ferroelectric Pca2_1 Hf0.5Zr0.5O2(001) film sandwiched between W(110) electrodes under short-circuit conditions, 8 cation planes thick, ordered alloy, bcc W strained to fit the film, abrupt single-domain model, polarization counted from cubic fluorite, with 1/2 O added and 1/2 H added for each outermost cation at its top interface, polarized away from the top interface | r2SCAN+rVV10 (remark: not checked against measurements) | polarization along the film normal for the mid-film structure at zero electric field, with respect to cubic fluorite 58.4 μC/cm2 | electric flux density at the center of the film 58.9 μC/cm2 | out-of-plane strain at the film center relative to bulk with the same in-plane lattice parameters -0.2 % | bulk value of the average out-of-plane cation–anion polar shift 0.29 Å
ferroelectric Pca2_1 ZrO2(001) film sandwiched between Rh(111) electrodes under short-circuit conditions, sharp-interface monodomain model, 8 cation planes, fcc Rh strained to the film's in-plane cell, cubic fluorite reference for P | r2SCAN+rVV10 (remark: not checked against measurements) | polarization along the film normal for the mid-film structure at zero electric field, with respect to cubic fluorite 61.1 μC/cm2 | electric flux density at the center of the film 62.1 μC/cm2 | out-of-plane strain at the film center relative to bulk with the same in-plane lattice parameters -0.4 % | bulk value of the average out-of-plane cation–anion polar shift 0.29 Å